DFT results

formula; space group; case; method; remark; result
Sr2CoTaO6; Fm-3m; Ni replacing Ta, in the growth limit that most favours this defect; r²SCAN with HSE06 band edges; further charges may be stable; "E_f(q = -1, E_F = E_VBM) 3.59 eV; E_f(q = -2, E_F = E_VBM) 5.48 eV; E_f(q = -3, E_F = E_VBM) 7.65 eV"
ordered Hg0.25Zn0.75Se; Pmn21; N replacing Se, 4b lattice site, (x, y, z) = (0.24, 0.66, 0.36), growth limit where this defect forms most easily; r²SCAN+rVV10 with HSE06 band edges; -; "E_f(q = +1, E_F = E_VBM) 3.90 eV; E_f(q = 0, E_F = E_VBM) 3.80 eV; E_f(q = -1, E_F = E_VBM) 3.86 eV"
CaSc2O4; Cmcm; H at an interstitial site, in the growth limit that most favours this defect; r²SCAN with HSE06 band edges; -; "E_f(q = +1, E_F = E_VBM) -1.99 eV; E_f(q = -1, E_F = E_VBM) 6.26 eV"
Sr7GeN6; Pbcn; O replacing N, Wyckoff 8d, x = 0.17, y = 0.09, z = 1.0, at equilibrium with the competing phases the host would decompose into; r²SCAN with HSE06 band edges; -; "E_f(q = +1, E_F = E_VBM) -1.18 eV; E_f(q = 0, E_F = E_VBM) 0.96 eV"
Cd4Te3Se; P-43m; N on Se's site, in the growth that favours it most; r²SCAN+rVV10 with HSE06 band edges; -; "E_f(q = 0, E_F = E_VBM) 3.48 eV; E_f(q = -1, E_F = E_VBM) 3.56 eV"
ordered SnTe0.5S1.5; C2/m; F replacing S, Wyckoff position 8j (0.22, 0.25, 0.67), chemical potential limit giving the lowest defect formation energy; r²SCAN+rVV10 with HSE06 band edges; further charges may be stable; E_f(q = +1, E_F = E_VBM) -0.48 eV
monoclinic AlNbO4; -; N replacing O, Wyckoff position 4i (0.36, 0, 0.3), at the chemical potential limit that most favours the defect; r²SCAN with HSE06 band edges; -; "E_f(q = +1, E_F = E_VBM) 1.54 eV; E_f(q = 0, E_F = E_VBM) 2.70 eV; E_f(q = -1, E_F = E_VBM) 4.97 eV"
Ba2VN3; Cmce; La replacing Ba, 8f (0, 0.14, 0.58), growth conditions giving the lowest defect formation energy; r²SCAN with HSE06 band edges; further charges may be stable; "E_f(q = +1, E_F = E_VBM) -2.39 eV; E_f(q = 0, E_F = E_VBM) -0.01 eV"
LaBiCu2O2S2; P4mm; Zr replacing La, in the growth limit that most favours this defect; r²SCAN with HSE06 band edges; -; "E_f(q = +1, E_F = E_VBM) 0.96 eV; E_f(q = 0, E_F = E_VBM) 2.38 eV"
Ca4Al2Si2O11; C2; H at an interstitial site, in the growth limit that most favours this defect; r²SCAN with HSE06 band edges; -; "E_f(q = +1, E_F = E_VBM) -1.64 eV; E_f(q = -1, E_F = E_VBM) 6.02 eV"
C17H10AgF5N4O2; P-1; S replacing F, 2i site at (0.39, 0.67, 0.2), in equilibrium with the host's decomposition products; r²SCAN+rVV10 with HSE06 band edges; -; "E_f(q = +1, E_F = E_VBM) 1.38 eV; E_f(q = 0, E_F = E_VBM) 1.63 eV; E_f(q = -1, E_F = E_VBM) 3.39 eV"
4H-Ge; -; monovacancy, 4e position (0, 0, 0.09), grown under conditions most conducive to this defect; r²SCAN with HSE06 band edges; In silicon so small a cell misses the pairing of the vacancy's bonds, so +1 comes out stable, which it isn't, and in r2SCAN the levels were 0.4 eV off; "E_f(q = 0, E_F = E_VBM) 2.88 eV; E_f(q = -1, E_F = E_VBM) 2.90 eV; E_f(q = -2, E_F = E_VBM) 2.99 eV; E_f(q = -3, E_F = E_VBM) 3.87 eV"